Computed values

gamma-lithium iron(III) oxide by r2SCAN+U -> ΔEf -1.95 eV per atom [experiment: LiFeO2 (cubic, Fm-3m): formation enthalpy -769 kJ/mol (298 K)]
trigonal Ir₄Si₃ (P3̄m1, trigonal) by r²SCAN -> ΔEf -0.57 eV per atom
monoclinic Zr₃MnN₅ (P2₁/m, monoclinic) by r²SCAN -> ΔEf -1.47 eV per atom
Zn3ZrO5 (P63/mmc) by r²SCAN -> ΔEf -2.20 eV per atom